{"formula": "OH-terminated amorphous SiO₂ (4.1 OH nm⁻²)", "case": "(benzene)(1,3-cyclohexadiene)ruthenium adsorbed on a full inhibitor layer of (dimethylamino)trimethylsilane (bound by SiMe3(NMe2) + H* → SiC3H9* + C2H7N; 2.8 per nm²), 1.45 nm² periodic slab model", "xc": "r²SCAN+rVV10", "remark": "not checked against measurements; one patch of a glass that a learned potential made; the slab has a lower form", "molecular adsorption energy (negative if bound) [eV]": -0.64}
{"formula": "clean Ru(0001)", "case": "(cyclopentadienyl)trimethoxohafnium adsorbed on a full inhibitor layer of aniline (bound by aniline → C6H6N* + ½ H2; 1.9 per nm²), less one molecule per cell,, 1.57 nm² periodic slab model", "xc": "optB88-vdW//r²SCAN+rVV10", "remark": "not checked against measurements", "molecular adsorption energy (negative if bound) [eV]": -1.54}
{"formula": "amorphous Si₃N₄ with F and NH surface densities of 4.3 and 4.3 nm⁻², respectively", "case": "Mo(CO)6 adsorbed, 1.16 nm² periodic slab model", "xc": "ωB97M-V//r²SCAN+rVV10", "remark": "not checked against measurements; one patch of a glass that a learned potential made; the slab has a lower form", "molecular adsorption energy (negative if bound) [eV]": -0.65}
{"formula": "clean W(110)", "case": "MoCl5 adsorbed on a full inhibitor layer of benzaldehyde (bound by benzaldehyde → C7H5O* + ½ H2; 2.0 per nm²), 1.48 nm² periodic slab model", "xc": "r²SCAN+rVV10", "remark": "not checked against measurements", "molecular adsorption energy (negative if bound) [eV]": -2.39}